At the AM05 level, Nb3Ru (Fm-3m) shows a frequency of the lowest Γ-point optical mode (negative values denote imaginary frequencies) of 196.3 1/cm.
At the HSE06 level, NbPt3 (Pm-3m) (at the lattice parameters of NbRh3) shows a frequency of the lowest Γ-point optical mode (negative values denote imaginary frequencies) of 135.7 1/cm.
At the r²SCAN level, Zr2TaNbO8F2 (P2) shows a frequency of the lowest Γ-point optical mode (negative values denote imaginary frequencies) of 96.30 1/cm.
According to MACE-MPA-0 (machine-learned potential), Sr2AgIn3 (Cm) has a frequency of the lowest Γ-point optical mode (negative values denote imaginary frequencies) of 45.75 1/cm.
At the rVV10 level, In2Ga2S3Se (R3m) (under biaxial strain of +2% in the (0001) plane, other dimensions fixed) shows a frequency of the lowest Γ-point optical mode (negative values denote imaginary frequencies) of 18.62 1/cm.
According to r²SCAN, Ag6Ga (C2/m) has a frequency of the lowest Γ-point optical mode (negative values denote imaginary frequencies) of 56.87 1/cm.
At the PBEsol level, Ba3FeBi2O9 (P-3m1) shows a frequency of the lowest Γ-point optical mode (negative values denote imaginary frequencies) of 32.37 1/cm.
According to r²SCAN, HfS (I41md) has a frequency of the lowest Γ-point optical mode (negative values denote imaginary frequencies) of 124.1 1/cm.
At the PBEsol level, TlAsF6 (R-3) (remark: doubtful: two programs disagree under PBEsol) shows a frequency of the lowest Γ-point optical mode (negative values denote imaginary frequencies) of 33.40 1/cm.
According to r²SCAN, Rb5CuO2Te (P4/mmm) has a frequency of the lowest Γ-point optical mode (negative values denote imaginary frequencies) of 46.00 1/cm.
At the PBEsol level, Ti3Cu2Zn (P4/mmm) shows a frequency of the lowest Γ-point optical mode (negative values denote imaginary frequencies) of 105.7 1/cm.
According to HSE06, Sn2AsTe (R-3m) has a frequency of the lowest Γ-point optical mode (negative values denote imaginary frequencies) of 20.30 1/cm.
According to HSE06, CdHg2Zn2S5 (I-4m2) has a frequency of the lowest Γ-point optical mode (negative values denote imaginary frequencies) of 27.42 1/cm.
At the MACE-MPA-0 (machine-learned potential) level, ScCd3AlO6 (R3m) (at 4 GPa) shows a frequency of the lowest Γ-point optical mode (negative values denote imaginary frequencies) of 18.25 1/cm.
At the PBEsol level, B2PAs (P-4m2) shows a frequency of the lowest Γ-point optical mode (negative values denote imaginary frequencies) of 245.7 1/cm.
According to HSE06+D3, GaCl2I (C2/m) (at 4.5 GPa) has a frequency of the lowest Γ-point optical mode (negative values denote imaginary frequencies) of 13.45 1/cm.
At the PET-MAD-S 1.6+D3(BJ) (machine-learned potential) level, Hg4SeTe3 (Pmm2) shows a frequency of the lowest Γ-point optical mode (negative values denote imaginary frequencies) of 16.25 1/cm.
According to rVV10, SbS2 (C2) (on the lattice of AsS2) has a frequency of the lowest Γ-point optical mode (negative values denote imaginary frequencies) of 20.12 1/cm.
According to r²SCAN, Mn2Fe2Ni (I4mm) has a frequency of the lowest Γ-point optical mode (negative values denote imaginary frequencies) of 106.2 1/cm.
According to HSE06, Hf2ZrRh (P4/mmm) (+1.6% uniaxial strain along [110]) has a frequency of the lowest Γ-point optical mode (negative values denote imaginary frequencies) of 71.85 1/cm.
At the PBEsol level, TaCuSn (P63/mmc) shows a frequency of the lowest Γ-point optical mode (negative values denote imaginary frequencies) of 77.29 1/cm.
At the PET-OMat-S (machine-learned potential) level, Ba2MnZn2As2O2 (I4/mmm) shows a frequency of the lowest Γ-point optical mode (negative values denote imaginary frequencies) of 49.79 1/cm.
At the r²SCAN level, Tl2Ga3P3S3 (Pm) (at the lattice parameters of Tl2In3P3S3) shows a frequency of the lowest Γ-point optical mode (negative values denote imaginary frequencies) of 31.12 1/cm.
According to PBEsol, YZrZn2 (Fm-3m) has a frequency of the lowest Γ-point optical mode (negative values denote imaginary frequencies) of 127.2 1/cm, a λe-ph of 0.595 and a mean free path le of conduction electrons at 300 K of 2.026 nm.